First-principles data

The Ga-H pair (Ga_{Si}–Hᵢ) in 4H-silicon carbide (at a cubic (k) Si lattice site, total spin moment 1 μB in the -1 charge state and 0 μB in the -2 charge state) was studied in DD-r2SCAN (remark: one charge is never the lowest (negative U); the pair isn't bound at some charges; such values missed their lab check), where its emission width at 0 K (electron capture at charge -1) equals 0.57 eV and its emission width at 0 K (hole capture at charge -2) equals 0.48 eV.